Calculated properties

LDA+U gives Y replacing Cm (Y_Cm) in CmO2 (Fm-3m, no. 225) (1 in 8) (remark: doubtful) an average DOS within approximately ±0.4 eV of the Fermi level of 0.551 states/eV per atom and a spin polarization around the Fermi energy of 99.53 %.

BEEF-vdW predicts that Ni replacing Co (Ni_Co) (12-fold site) in Ti4Co7Ge3Si3 (R3m, no. 160) (1 in 14) (remark: doubtful: it includes the strain energy of another functional's geometry) has a substitutional energy of 0.1 eV.

HSE06 hybrid DFT gives the (010) face of YAgSi (Pnma, no. 62) (8.3 Å film) a work function φ of 3.7 eV.

N12 gives the (110) surface of MnRuCoSn (F-43m) (4.3 Å film) an average DOS within approximately ±0.2 eV of the Fermi level of 1.173 states/eV per atom, a spin polarization around the Fermi energy of 14.05 % and a largest local magnetic moment (spin contribution) of 2.729 μ_B.

r2SCAN meta-GGA predicts that the (110) face of Ta2VFe (P4/mmm, no. 123) (4.3 Å film) (remark: doubtful: it includes the strain energy of another functional's geometry) has a surface formation energy of 2.7 J/m^2.

GGA-PBEsol predicts that the (100) surface of WCrB (Immm) (4.6 Å film) has a calculated energy band gap of 0.0 eV.

DFT-LDA gives substitutional Cu (Cu_Se) in trigonal Se (3.7% Cu) a calculated highest occupied to lowest unoccupied eigenvalue gap of 0.000 eV.

PET-OMat-S (machine-learned potential) gives Mn replacing Cu (Mn_Cu) in Sr3Au4Cu2 (C2/m, no. 12) (1 in 6) a substitutional energy of 0.9 eV.

GAM gives Sr3SnGe2F18 (R32) a cell volume per atom of 16 Å3/atom.

GGA-PBEsol gives Cd substituting for Sn in Sr2SnO4 (P42/ncm) (1 in 4) (remark: doubtful) a substitutional energy of 5.4 eV.

r2SCAN+D3(BJ) gives ZnInPS (R3m, no. 160) a cell volume per atom of 23 Å3/atom.

HSE06 hybrid DFT gives a neutral Nb vacancy (V_Nb) (site 1 of 5) in Nb5WCN5 (Cm, no. 8) (36-atom cell, from the pure elements) (remark: doubtful: it includes the strain energy of another functional's geometry) an energy of formation of 3.4 eV.

r2SCAN meta-GGA predicts that Y2Sc4AlIn3N10 (C2, no. 5) has a me* of 0.61 m_e.

MS0 predicts that an ultrathin sheet of YHBrI (P-3m1, no. 164) (3 layers) has a directionally averaged hole effective mass (harmonic mean) of 1.059 m_e.

SevenNet-l3i5 (machine-learned potential) gives Sc4Ru3Si (P4/mmm, no. 123) a polycrystalline shear modulus in the Voigt-Reuss-Hill approximation of 31.84 GPa, a polycrystalline Young's modulus (Hill) of 88.32 GPa, a C11 of 185.8 GPa, a C12 of 105.2 GPa, a C13 of 104.7 GPa and a C33 of 171.5 GPa.

GW (G0W0 from r2SCAN) gives Al2PSb (Fdd2, no. 43) a calculated energy band gap of 1.9 eV.

r2SCAN+rVV10 gives Pt2NiZn (P4/mmm, no. 123) an average DOS within approximately ±0.4 eV of the Fermi level of 0.878 states/eV per atom.

DFT-LDA predicts that a neutral Te vacancy (V_Te) (next to 1 Cd and 3 Mg) in MgCd3STe3 (R3m, no. 160) (32-atom cell, from the pure elements) (remark: doubtful: it includes the strain energy of another functional's geometry) has an energy of formation of 3.4 eV.

r2SCAN meta-GGA gives a neutral As antisite on the In site (As_In) (site 5 of 6) in In6GaAs5Sb2 (Cm, no. 8) (42-atom cell, from the pure elements) an energy of formation of 2.1 eV.

HISS predicts that CaAg2SiSe4 (I222, no. 23) has a calculated energy band gap of 1.3 eV.

GGA-PBEsol gives V4AgGaC2 (P-6m2, no. 187) an E_f of -0.5 eV per atom.

r2SCAN+SOC gives the (110) face of TaNbVW (F-43m, no. 216) (9.0 Å film) a work function φ of 4.7 eV.

GGA-PBEsol predicts that Te replacing Cl (Te_Cl) in Rb2KRhCl6 (P-3m1, no. 164) (1 in 18) (remark: doubtful) has a calculated largest Eg near the Fermi energy of 0.885 eV.

GGA-PBEsol predicts that Sn replacing Sb (Sn_Sb) (site 5 of 5) in Ga8As3Sb5 (P1, no. 1) (1 in 10) has an average DOS within approximately ±0.4 eV of the Fermi level of 0.129 states/eV per atom.